Crystal; Space group; Functional; K0 [GPa]
ScIn2S4; P-3m1; r²SCAN+rVV10; 34
NaCuInAlTe4; I-4; r²SCAN+rVV10; 40
HfTi2N; Cmmm; DFT (r2SCAN); 157
Pr8Ni4O17; C2; DFT (r2SCAN); 166
MnVO3; Cc; DFT (r2SCAN); 193
W3MoAl4B4; Imm2; DFT (r2SCAN); 239
MgBe2S3; Cc; r²SCAN+rVV10; 83
NaLiV2Mo2O12; P-1; r²SCAN+rVV10; 69
GaSeCl; P3m1; r²SCAN+rVV10; 27
MgNiP2O7; P21; r²SCAN+U; 57
CuBe3AlO5; P63mc; DFT (r2SCAN); 209
Al2Si5C5N2; R3m; r²SCAN+rVV10; 223
MgSc2Hf2TiN6; C2/m; DFT (r2SCAN); 232
LiCu3HfTiO6; C2; r²SCAN+U; 114
BaTa2Nb5O9; P4/mmm; DFT-PBEsol; 228
In2MoN4; Fd-3m; r²SCAN+rVV10; 202
Zr2CN; P4/mmm; DFT (r2SCAN); 249
cubic Ca2Ge; -; DFT (r2SCAN); 38
ScAl3O6; R3; DFT (r2SCAN); 228
AlW(BO3)2; R-3; r²SCAN+U; 213
ordered Ga0.5Al0.5P; Pna21; DFT (r2SCAN); 89
Er2Mo2O7; I41/a; r²SCAN+U; 202
MgIn; P4/mmm; DFT (r2SCAN); 48
ordered Cs2Te1.5S1.5; P1; DFT (r2SCAN); 13
TlCuZnI4; I222; DFT (r2SCAN); 14
SrHfV2O8; C2/c; r²SCAN+U; 58
Sc4TiTaMo4C10; R3m; DFT (r2SCAN); 261
Zn2SiS2; Pmn21; DFT (r2SCAN); 80
TiPt8; I4/mmm; DFT (r2SCAN); 266
ordered In2.5Ga0.5O4; F-43m; r²SCAN+rVV10; 149
Ga2OCl4; P-1; r²SCAN+rVV10; 13
BiMgGaS4; P4/nnc; r²SCAN+rVV10; 37